Calculations on Zr2VBi in I4/mcm with r2SCAN meta-GGA yield a formation energy per atom of -0.28 eV per atom. With r2SCAN meta-GGA, we obtain for UBi2O6 in P2_1/c a density of 9.27 g/cm3, a formation energy with respect to competing phases of -42 meV/atom and a crystal binding energy relative to isolated atoms of 5.24 eV per atom.